Computed values

Within r2SCAN+rVV10, ZrS2 (zirconium disulfide) (space group No. 164) (1T polytype, in shear on (0001) along [2-1-10], other stresses relaxed) (remark: this method missed its lab check; the indices depend on the axes' setting, which may be turned 180° about c from the usual one) is found to have an ideal shear strength (first peak of the true stress) of 0.51 GPa and a ratio of the ideal strength to the shear modulus of 0.051.
Within r2SCAN+rVV10, the reaction O-H* + Mn(iPr-amd)2 → O-Mn(iPr-amd)* + HiPr-amd (first ligand exchange; iPr-amd = N,N'-diisopropylacetamidinato) on hydroxylated (-111) surface of monoclinic HfO2, bearing 2.3 terminal and 2.3 bridging OH groups per square nanometre (1.31 nm² cell) (remark: crowded by its periodic images) is found to have a Bader charge of the reacting O atom at the transition state of -1.32 e, a Bader charge of the reacting H atom at the transition state of 0.57 e and a Bader charge of the reacting Mn atom at the transition state of 1.42 e.
Within PBEsol on HSE06 geometries, the Nb_Zr-Cl_O complex in monoclinic zirconia (charge -1, spin 1/2, on the O site with 3 Zr at a mean 2.09 Å, about C1 symmetry, nucleus: Zr with 7 O at 2.11 to 2.31 Å, 3.02 Å from the atom with the most spin) (remark: not checked against measurements) is found to have a quadrupole coupling eQVzz/h of ⁹¹Zr of -10.3 MHz.
MoI4 adsorbed on Mo(110) with an B precoverage of 23.2 nm⁻² (1.12 nm² cell) was studied in r2SCAN+rVV10//rev-vdW-DF2 (remark: the same calculation in rev-vdW-DF2 missed its lab check on clean surfaces), where its adsorption energy (negative if bound) equals -3.98 eV.